First-principles data

amorphous mixed oxide of indium, gallium and zinc in the atomic proportions 1:4:1, Ga atom (bonded to 4 O; 3.56 Å from the defect) at an O vacancy holding one H (charge -1; as H on metal; the missing O was bonded to 3 Ga and 1 Zn; nearest metals Ga at 1.5 Å, Ga at 1.8 Å, Zn at 2.2 Å, Ga at 2.4 Å and Zn at 3.4 Å) by r²SCAN (remark: not checked against measurements; a learned potential made the glass; it may ionize in a larger cell; metals trap two of the electrons, and in HSE06 such forms are almost never as stable as charge +1; without the cell's charged background, about 0.2 eV higher per unit of positive charge; with the core hole its sign may differ) => initial-state Ga 1s binding-energy shift (relative to its element's mean in the defect-free film) -0.55 eV, initial-state Ga 1s binding-energy shift (relative to the same atom without the defect) -0.04 eV
Mn substituting for Sc at the Σ3 (112)[1$\bar{1}$0] symmetric tilt grain boundary of L1₂ Al$_3$Sc, 0.61 solute atoms per nm² by PBEsol => magnetic moment of the Mn solute 2.29 μB